Simulation summary

According to r²SCAN, monoclinic SrAu3Al3 in No. 11 has a density of states at the Fermi level of 0.36 per eV per atom. At the r²SCAN level, trigonal Sc2Mg in No. 164 shows an average volume per atom of 24 Å³/atom. According to r²SCAN, Ca4Ir8As7 in P21/m has a d_NN(Ir–As) of 2.36 Å and a d_NN(Ca–As) of 2.88 Å. At the r2SCAN+rVV10 level, NaPb2InI6 in R3 shows an average volume per atom of 42 Å³/atom. According to r2SCAN+rVV10, monoclinic La6Sb2AsTe3 in No. 12 has an average volume per atom of 33 Å³/atom. According to r²SCAN, BaAgSi in P213 has an interband contribution to ε_2 at 0.5 eV of 62, an interband contribution to ε_2 at 0.75 eV of 38, an interband contribution to ε_2 at 1 eV of 6.3, an interband contribution to ε_2 at 1.25 eV of 6.0, an interband contribution to ε_2 at 1.5 eV of 14 and an interband contribution to ε_2 at 2 eV of 16. According to r2SCAN+rVV10, orthorhombic Rb2BaInSb2 in No. 26 has a Fermi-level density of states g(E_F) in the presence of SOC of 0.25 per eV per atom. According to r2SCAN+rVV10, K2ZrAs2S6 in P-3 has an elastic stiffness C15 of 2.7 GPa. According to r2SCAN+rVV10, monoclinic C6H6AgLiN4 in No. 14 has a K_0 of 12 GPa. At the r²SCAN level, SrGa2Al3 in C2/m shows an elastic stiffness C44 of 29.6 GPa, an elastic stiffness C55 of 36.8 GPa, an elastic stiffness C66 of 22.3 GPa, an elastic stiffness C15 of -10.7 GPa, an elastic stiffness C25 of -2.2 GPa and an elastic stiffness C35 of 1.7 GPa. At the r²SCAN level, cubic PdIn2 in No. 225 shows a R(450 nm) of 69 %, a R(550 nm) of 53 %, a R(633 nm) of 71 % and a R(650 nm) of 74 %. At the r2SCAN+rVV10 level, Ba5PbS6 in C2/m shows a K_0 of 48 GPa. According to HSE, Na3Np2VN6 in C2/m has a calculated smallest valence-to-conduction band separation at the same k-point of 1.45 eV. At the r2SCAN with spin–orbit coupling level, triclinic C21H15NS2 in No. 2 shows a magnitude of the valence-band spin splitting of 0.00 meV, a coefficient α of the SOC-induced valence-band spin splitting of 0.00 eV Å, a spin splitting of the conduction band of 0.00 meV and a spin-splitting strength α in the conduction band of 0.00 eV Å. According to r²SCAN, alpha-PbBiVO5 has a Pb 6s electron count per atom (filled states) of 1.9, a centroid of the occupied Pb 6s PDOS (E_VBM = 0) of -5.15 eV, a Pb 6p electron count per atom (filled states) of 0.8, a centroid of the occupied Pb 6p PDOS (E_VBM = 0) of -3.14 eV, a Bi 6s electron count per atom (filled states) of 1.7 and a centroid of the occupied Bi 6s PDOS (E_VBM = 0) of -8.05 eV. At the r²SCAN level, tetragonal Mn2TaGe in No. 139 shows a net magnetic moment μ of 0.0 μ_B/atom. According to r²SCAN, Na3Mg2F7 in I4/mmm has a calculated smallest valence-to-conduction band separation at the same k-point of 7.08 eV. According to r²SCAN, Rh3SnB in P4/mbm has a Rh 4d electron count per atom (filled states) of 8.3, a normalized first moment of the occupied Rh 4d projected density of states about E_F of -2.77 eV, a Sn 5s electron count per atom (filled states) of 1.3, a normalized first moment of the occupied Sn 5s projected density of states about E_F of -8.46 eV, a Sn 5p electron count per atom (filled states) of 2.4 and a normalized first moment of the occupied Sn 5p projected density of states about E_F of -4.17 eV. According to r²SCAN, LaB3O6 in P21/c has a valence-band separation E_v1 − E_v2 of 0.00 eV. According to r2SCAN+U, triclinic Na4FeAl3O8 in No. 1 has a net magnetization of 0.29 T. At the r2SCAN+U level, orthorhombic Na2CoGeO4 in No. 31 shows a hole effective mass along a of 9.7 m₀ and a c-axis hole mass m_h,c of 14 m₀. According to r²SCAN, cubic Mn2Al3 in No. 213 has a maximum spin moment within an atomic sphere of 2.67 Bohr magnetons and an energy of the most stable non-altermagnetic spin configuration with respect to the most stable altermagnetic one of -73 meV per magnetic atom. At the r2SCAN+rVV10 level, TlAuSnS3 in P21/m shows a calculated min. direct gap (incl. SOC) of 1.19 eV. According to r2SCAN+rVV10, La6TcBr10 in P-1 has an energy above the convex hull of 0.0 meV atom⁻¹, an atomisation energy per atom of 4.61 eV/atom and a crystal density of 4.79 g/cc.